Q: What does LAK on r2SCAN geometries give for an O atom (bonded to 1 In and 2 Ga; 3.06 Å from the defect) at an O vacancy holding one H (charge +1; as H on metal; the missing O was bonded to 2 In and 2 Ga; nearest metals Ga at 2.0 Å, In at 2.0 Å, In at 2.2 Å, Ga at 2.5 Å and Ga at 3.7 Å) in a-In-Ga-O (cation ratio In:Ga = 2:1) (remark: such values missed their lab check; a learned potential made the glass)?
A: The C_Q(¹⁷O) is 3.85 MHz.

Task: estimate the r2SCAN result for an O atom (bonded to 4 Zn; 3.70 Å from the defect) at interstitial H (charge -1; as a hydroxyl; nearest metals In at 2.4 Å, In at 2.5 Å, Zn at 2.6 Å, Zn at 2.8 Å and In at 3.0 Å) in a-In-Zn-O (cation ratio In:Zn = 1:3) (remark: such values missed their lab check; a learned potential made the glass; it may ionize in a larger cell; metals trap two of the electrons, and in HSE06 such forms are almost never as stable as charge +1).
Answer: C_Q(¹⁷O) 3.12 MHz and EFG asymmetry parameter η 0.23

Task: estimate the r2SCAN result for an O atom (bonded to 2 Ga and 1 Zn; 3.31 Å from the defect) at an O vacancy (charge +2; the missing O was bonded to 1 Ga and 2 Zn; nearest metals Zn at 2.0 Å, Ga at 2.0 Å, Zn at 2.2 Å, Ga at 3.2 Å and Zn at 3.2 Å) in a-Ga-Zn-O (cation ratio Ga:Zn = 1:2) (remark: such values missed their lab check; a learned potential made the glass; includes a lasting rearrangement of the glass).
Answer: C_Q(¹⁷O) 5.10 MHz and EFG asymmetry parameter η 0.39

Task: estimate the LAK on r2SCAN geometries result for an O atom (bonded to 1 In and 2 Ga; 2.56 Å from the defect) at an O vacancy holding one H (charge -1; as H on metal; the missing O was bonded to 1 In and 2 Ga; nearest metals Ga at 1.7 Å, Ga at 1.9 Å, In at 2.2 Å, In at 3.2 Å and Ga at 3.5 Å) in a-In-Ga-O (cation ratio In:Ga = 1:2) (remark: such values missed their lab check; a learned potential made the glass; the structure isn't a minimum in HSE06; metals trap two of the electrons, and in HSE06 such forms are almost never as stable as charge +1).
Answer: C_Q(¹⁷O) 4.92 MHz

Task: estimate the LAK on r2SCAN geometries result for an O atom (bonded to 3 Ga; 3.06 Å from the defect) at an O vacancy (charge 0; the missing O was bonded to 1 In and 3 Ga; nearest metals Ga at 1.5 Å, Ga at 2.0 Å, Ga at 2.4 Å, In at 2.5 Å and Ga at 3.2 Å) in amorphous In-Ga-Zn oxide (In:Ga:Zn = 1:4:1) (remark: such values missed their lab check; a learned potential made the glass).
Answer: C_Q(¹⁷O) 5.77 MHz

Task: estimate the HSE06 on r2SCAN geometries result for an O atom (bonded to 1 Ga and 2 Zn at 1.79 to 1.89 Å) in a-Ga-Zn-O (cation ratio Ga:Zn = 1:1) (defect-free, melt-quenched sample 8) (remark: such values missed their lab check; a learned potential made the glass).
Answer: C_Q(¹⁷O) 4.63 MHz

Q: What does r2SCAN give for an O atom (bonded to 3 In and 1 Ga at 2.09 to 2.23 Å) in In-Ga-Zn oxide (amorphous, 5:1:6 metal atomic ratio) (defect-free, melt-quenched sample 6) (remark: such values missed their lab check; a learned potential made the glass)?
A: The C_Q(¹⁷O) is -2.09 MHz and the EFG asymmetry parameter η is 0.21.

Task: estimate the r2SCAN result for an O atom (bonded to 1 In, 2 Ga and 1 Zn at 1.93 to 2.38 Å) in In-Ga-Zn oxide (amorphous, 3:2:1 metal atomic ratio) (defect-free, melt-quenched sample 4) (remark: such values missed their lab check; a learned potential made the glass).
Answer: C_Q(¹⁷O) -1.22 MHz and EFG asymmetry parameter η 0.75